Simulation summary

crystal; space group; case; theory; remark; result
PZT 50/50; #160; substitutional Fe impurity at the Pb site, lattice site of multiplicity 3 and Wyckoff letter a, bonded to 9 O, bond lengths averaging 2.77 Å; r2SCAN; -; "Bader charge on Fe for defect charge state q = +3 1.67 e; Bader charge on Fe for defect charge state q = +2 1.73 e; Bader charge on Fe for defect charge state q = +1 1.52 e; Bader charge on Fe for defect charge state q = 0 1.34 e; Bader charge on Fe for defect charge state q = -1 1.06 e; Bader charge on Fe for defect charge state q = -2 0.94 e"
monoclinic HfO2; P21/c; Fe on Hf's site; r2SCAN; this charge state isn't settled; "Bader charge on Fe for defect charge state q = +3 1.91 e; Bader charge on Fe for defect charge state q = +1 1.97 e; Bader charge on Fe for defect charge state q = 0 1.93 e; Bader charge on Fe for defect charge state q = -1 1.87 e; Bader charge on Fe for defect charge state q = -2 1.47 e; Bader charge on Fe for defect charge state q = -3 1.12 e"
clean α-Fe₂O₃(011̄2); -; top Fe atom (originally bonded to 5 O) carrying 3 hfac (the surface has 3 H on its O atoms), 1.35 nm^2 surface supercell; r2SCAN+rVV10; "a state may be metastable; crowded by its periodic images"; "Bader net atomic charge (NAC) of Fe 1.90 e; total net charge on the ligands (Bader) -2.32 e; Δz(Fe), outward positive 1.26 angstrom; shortest bond distance from the Fe atom to the surface 1.95 angstrom; number of bonds still linking the Fe atom to the surface 3"